MS-PBEl run on Tl-2212 (Ba2CaCu2Tl2O8), +2.4% axial strain in the [100] direction finished: near-Fermi-level density of states (DOS, window half-width ≈ 0.4 eV) = 0.137 states/eV per atom